First-principles data

## SrYSb in I4/mmm, No. 139
optPBE-vdW results
density of states within about 0.2 eV of the Fermi level: 1.157 states/eV per atom

## Zr<sub>4</sub>AsN<sub>2</sub>S in P-6m2, No. 187, (11-20)-oriented surface, 6.8-Å-thick slab
HSE06 results
density of states within about 0.2 eV of the Fermi level: 0.355 states/eV per atom

## La<sub>2</sub>PtPd<sub>2</sub> in Immm, No. 71
LDA results
density of states within about 0.2 eV of the Fermi level: 0.579 states/eV per atom

## Au4Al in Cmmm, (010) surface, 4.9 Å film
HSE06 results
density of states within about 0.2 eV of the Fermi level: 0.283 states/eV per atom